Calculations on an isolated pair of neutral Sr and Ag atoms (lowest electronic state found, head-on collision, by centre-of-mass energy) with scalar-relativistic CCSD(T) (remark: not checked against measurements) yield a distance of closest approach (at 1 eV) of 2.174 Å, a distance of closest approach (at 3 eV) of 1.995 Å, a distance of closest approach (at 10 eV) of 1.719 Å, a distance of closest approach (at 30 eV) of 1.448 Å, a distance of closest approach (at 100 eV) of 1.157 Å and a distance of closest approach (at 300 eV) of 0.918 Å.

With scalar-relativistic ωB97M-V, we obtain for an isolated neutral Cl–V atom pair (lowest-energy state found, zero impact parameter, as a function of c.m. collision energy) (remark: not checked against measurements) a distance of closest approach (at 1000 eV) of 0.4685 Å and a distance of closest approach (at 3000 eV) of 0.3079 Å.

Calculations on an isolated neutral Kr–Hf atom pair (lowest-energy state found, zero impact parameter, as a function of c.m. collision energy) with scalar-relativistic LDA (remark: not checked against measurements; lacks spin-orbit coupling, which matters here) yield a distance of closest approach (at 1 eV) of 2.299 Å, a distance of closest approach (at 3 eV) of 2.059 Å, a distance of closest approach (at 10 eV) of 1.765 Å, a distance of closest approach (at 30 eV) of 1.482 Å and a distance of closest approach (at 100 eV) of 1.180 Å.

With scalar-relativistic r2SCAN, we obtain for an isolated neutral He–Ga atom pair (lowest-energy state found, zero impact parameter, as a function of c.m. collision energy) (remark: not checked against measurements) a distance of closest approach (at 1 eV) of 1.710 Å, a distance of closest approach (at 3 eV) of 1.373 Å, a distance of closest approach (at 10 eV) of 1.059 Å, a distance of closest approach (at 30 eV) of 0.815 Å, a distance of closest approach (at 100 eV) of 0.568 Å and a distance of closest approach (at 300 eV) of 0.3748 Å.

With scalar-relativistic ωB97M-V, we obtain for an isolated neutral O–La atom pair (lowest-energy state found, zero impact parameter, as a function of c.m. collision energy) (remark: not checked against measurements) a distance of closest approach (at 1000 eV) of 0.4756 Å.

With scalar-relativistic Hartree-Fock, we obtain for the N + N system (two neutral atoms in free space) (lowest-energy state found, zero impact parameter, as a function of c.m. collision energy) (remark: not checked against measurements) a distance of closest approach (at 1 eV) of 0.866 Å, a distance of closest approach (at 3 eV) of 0.843 Å, a distance of closest approach (at 10 eV) of 0.785 Å, a distance of closest approach (at 30 eV) of 0.692 Å, a distance of closest approach (at 100 eV) of 0.548 Å and a distance of closest approach (at 300 eV) of 0.3877 Å.

With scalar-relativistic MP2, we obtain for an isolated neutral Ca–Cr atom pair (lowest-energy state found, zero impact parameter, as a function of c.m. collision energy) (remark: not checked against measurements) a distance of closest approach (at 1 eV) of 2.285 Å, a distance of closest approach (at 30 eV) of 1.185 Å, a distance of closest approach (at 100 eV) of 0.917 Å, a distance of closest approach (at 300 eV) of 0.697 Å, a distance of closest approach (at 1000 eV) of 0.4893 Å and a distance of closest approach (at 3000 eV) of 0.3274 Å.

Calculations on an isolated neutral Ni–Bi atom pair (lowest-energy state found, zero impact parameter, as a function of c.m. collision energy) with scalar-relativistic ωB97M-V (remark: not checked against measurements) yield a distance of closest approach (at 1000 eV) of 0.671 Å and a distance of closest approach (at 3000 eV) of 0.4931 Å.

With scalar-relativistic r2SCAN, we obtain for an isolated neutral H–Pd atom pair (lowest-energy state found, zero impact parameter, as a function of c.m. collision energy) (remark: not checked against measurements) a distance of closest approach (at 1000 eV) of 0.1922 Å and a distance of closest approach (at 3000 eV) of 0.1032 Å.

Calculations on an isolated pair of neutral K and W atoms (lowest electronic state found, head-on collision, by centre-of-mass energy) with scalar-relativistic LDA (remark: not checked against measurements) yield a distance of closest approach (at 300 eV) of 0.838 Å, a distance of closest approach (at 1000 eV) of 0.604 Å and a distance of closest approach (at 3000 eV) of 0.4293 Å.

With scalar-relativistic LDA, we obtain for an isolated pair of neutral Ne and Cu atoms (lowest electronic state found, head-on collision, by centre-of-mass energy) (remark: not checked against measurements) a distance of closest approach (at 1000 eV) of 0.4119 Å and a distance of closest approach (at 3000 eV) of 0.2696 Å.

With scalar-relativistic r2SCAN, we obtain for an isolated pair of neutral Pd and Pt atoms (lowest electronic state found, head-on collision, by centre-of-mass energy) (remark: not checked against measurements) a distance of closest approach (at 300 eV) of 0.973 Å, a distance of closest approach (at 1000 eV) of 0.740 Å and a distance of closest approach (at 3000 eV) of 0.545 Å.

Calculations on an isolated neutral O–Ru atom pair (lowest-energy state found, zero impact parameter, as a function of c.m. collision energy) with scalar-relativistic ωB97M-V (remark: not checked against measurements) yield a distance of closest approach (at 1 eV) of 1.302 Å, a distance of closest approach (at 3 eV) of 1.258 Å, a distance of closest approach (at 10 eV) of 1.157 Å, a distance of closest approach (at 30 eV) of 1.012 Å, a distance of closest approach (at 100 eV) of 0.819 Å and a distance of closest approach (at 300 eV) of 0.641 Å.

Calculations on an isolated neutral Lu–Au atom pair (lowest-energy state found, zero impact parameter, as a function of c.m. collision energy) with scalar-relativistic Hartree-Fock (remark: not checked against measurements) yield a distance of closest approach (at 1 eV) of 2.073 Å, a distance of closest approach (at 3 eV) of 1.980 Å, a distance of closest approach (at 10 eV) of 1.758 Å, a distance of closest approach (at 30 eV) of 1.507 Å, a distance of closest approach (at 100 eV) of 1.231 Å and a distance of closest approach (at 300 eV) of 0.995 Å.

With scalar-relativistic CCSD(T), we obtain for an isolated neutral Y–Cd atom pair (lowest-energy state found, zero impact parameter, as a function of c.m. collision energy) (remark: not checked against measurements; less sure, as one determinant describes the pair poorly) a distance of closest approach (at 1 eV) of 2.488 Å.

With scalar-relativistic LDA, we obtain for an isolated neutral K–Ag atom pair (lowest-energy state found, zero impact parameter, as a function of c.m. collision energy) (remark: not checked against measurements) a distance of closest approach (at 1000 eV) of 0.584 Å and a distance of closest approach (at 3000 eV) of 0.3973 Å.

Calculations on an isolated pair of neutral Cr and Br atoms (lowest electronic state found, head-on collision, by centre-of-mass energy) with scalar-relativistic Hartree-Fock (remark: not checked against measurements) yield a distance of closest approach (at 1000 eV) of 0.556 Å and a distance of closest approach (at 3000 eV) of 0.3874 Å.

Calculations on an isolated neutral Fe–Ru atom pair (lowest-energy state found, zero impact parameter, as a function of c.m. collision energy) with scalar-relativistic ωB97M-V (remark: not checked against measurements) yield a distance of closest approach (at 1 eV) of 1.743 Å, a distance of closest approach (at 3 eV) of 1.607 Å, a distance of closest approach (at 10 eV) of 1.409 Å, a distance of closest approach (at 30 eV) of 1.225 Å, a distance of closest approach (at 100 eV) of 1.005 Å and a distance of closest approach (at 300 eV) of 0.799 Å.

With scalar-relativistic CCSD(T), we obtain for the V + V system (two neutral atoms in free space) (lowest-energy state found, zero impact parameter, as a function of c.m. collision energy) (remark: not checked against measurements) a distance of closest approach (at 1000 eV) of 0.500 Å and a distance of closest approach (at 3000 eV) of 0.3346 Å.

With scalar-relativistic CCSD(T), we obtain for an isolated neutral Ga–Re atom pair (lowest-energy state found, zero impact parameter, as a function of c.m. collision energy) (remark: not checked against measurements; lacks spin-orbit coupling, which matters here) a distance of closest approach (at 1 eV) of 1.968 Å, a distance of closest approach (at 3 eV) of 1.838 Å, a distance of closest approach (at 10 eV) of 1.631 Å and a distance of closest approach (at 100 eV) of 1.123 Å.

Calculations on an isolated neutral Sc–Ga atom pair (lowest-energy state found, zero impact parameter, as a function of c.m. collision energy) with scalar-relativistic CCSD(T) (remark: not checked against measurements) yield a distance of closest approach (at 1000 eV) of 0.523 Å and a distance of closest approach (at 3000 eV) of 0.3586 Å.

With scalar-relativistic Hartree-Fock, we obtain for an isolated neutral Mg–In atom pair (lowest-energy state found, zero impact parameter, as a function of c.m. collision energy) (remark: not checked against measurements) a distance of closest approach (at 1 eV) of 2.396 Å, a distance of closest approach (at 3 eV) of 2.046 Å, a distance of closest approach (at 10 eV) of 1.635 Å, a distance of closest approach (at 30 eV) of 1.304 Å, a distance of closest approach (at 100 eV) of 1.012 Å and a distance of closest approach (at 300 eV) of 0.767 Å.

Calculations on an isolated neutral Si–Te atom pair (lowest-energy state found, zero impact parameter, as a function of c.m. collision energy) with scalar-relativistic LDA (remark: not checked against measurements) yield a distance of closest approach (at 1 eV) of 1.715 Å, a distance of closest approach (at 3 eV) of 1.664 Å, a distance of closest approach (at 10 eV) of 1.537 Å, a distance of closest approach (at 30 eV) of 1.335 Å, a distance of closest approach (at 100 eV) of 1.044 Å and a distance of closest approach (at 300 eV) of 0.797 Å.

Calculations on an isolated neutral Ti–Y atom pair (lowest-energy state found, zero impact parameter, as a function of c.m. collision energy) with scalar-relativistic CCSD(T) (remark: not checked against measurements; less sure, as one determinant describes the pair poorly) yield a distance of closest approach (at 1 eV) of 1.936 Å and a distance of closest approach (at 3 eV) of 1.758 Å.

With scalar-relativistic Hartree-Fock, we obtain for an isolated neutral N–Xe atom pair (lowest-energy state found, zero impact parameter, as a function of c.m. collision energy) (remark: not checked against measurements) a distance of closest approach (at 1000 eV) of 0.4617 Å and a distance of closest approach (at 3000 eV) of 0.2944 Å.

Calculations on an isolated neutral H–N atom pair (lowest-energy state found, zero impact parameter, as a function of c.m. collision energy) with scalar-relativistic r2SCAN (remark: not checked against measurements) yield a distance of closest approach (at 1000 eV) of 0.0700 Å.

With scalar-relativistic MP2, we obtain for an isolated neutral Y–Cs atom pair (lowest-energy state found, zero impact parameter, as a function of c.m. collision energy) (remark: not checked against measurements; less sure, as one determinant describes the pair poorly) a distance of closest approach (at 1 eV) of 2.756 Å and a distance of closest approach (at 3 eV) of 2.350 Å.

With scalar-relativistic MP2, we obtain for an isolated neutral Ne–Sr atom pair (lowest-energy state found, zero impact parameter, as a function of c.m. collision energy) (remark: not checked against measurements) a distance of closest approach (at 1 eV) of 2.135 Å, a distance of closest approach (at 3 eV) of 1.825 Å, a distance of closest approach (at 10 eV) of 1.515 Å, a distance of closest approach (at 30 eV) of 1.225 Å, a distance of closest approach (at 100 eV) of 0.911 Å and a distance of closest approach (at 300 eV) of 0.684 Å.

Calculations on an isolated neutral Rb–Ru atom pair (lowest-energy state found, zero impact parameter, as a function of c.m. collision energy) with scalar-relativistic LDA (remark: not checked against measurements) yield a distance of closest approach (at 1 eV) of 1.861 Å, a distance of closest approach (at 3 eV) of 1.764 Å, a distance of closest approach (at 10 eV) of 1.597 Å, a distance of closest approach (at 30 eV) of 1.390 Å, a distance of closest approach (at 100 eV) of 1.132 Å and a distance of closest approach (at 300 eV) of 0.901 Å.

Calculations on an isolated neutral S–As atom pair (lowest-energy state found, zero impact parameter, as a function of c.m. collision energy) with scalar-relativistic CCSD(T) (remark: not checked against measurements) yield a distance of closest approach (at 1 eV) of 1.606 Å, a distance of closest approach (at 3 eV) of 1.549 Å, a distance of closest approach (at 10 eV) of 1.423 Å, a distance of closest approach (at 30 eV) of 1.238 Å, a distance of closest approach (at 100 eV) of 0.970 Å and a distance of closest approach (at 300 eV) of 0.722 Å.

Calculations on an isolated neutral P–Y atom pair (lowest-energy state found, zero impact parameter, as a function of c.m. collision energy) with scalar-relativistic Hartree-Fock (remark: not checked against measurements) yield a distance of closest approach (at 1 eV) of 1.979 Å, a distance of closest approach (at 3 eV) of 1.846 Å, a distance of closest approach (at 10 eV) of 1.608 Å, a distance of closest approach (at 30 eV) of 1.343 Å, a distance of closest approach (at 100 eV) of 1.048 Å and a distance of closest approach (at 300 eV) of 0.774 Å.

With scalar-relativistic CCSD(T), we obtain for an isolated pair of neutral Ca and Rh atoms (lowest electronic state found, head-on collision, by centre-of-mass energy) (remark: not checked against measurements; less sure, as one determinant describes the pair poorly) a distance of closest approach (at 1 eV) of 1.693 Å and a distance of closest approach (at 3 eV) of 1.608 Å.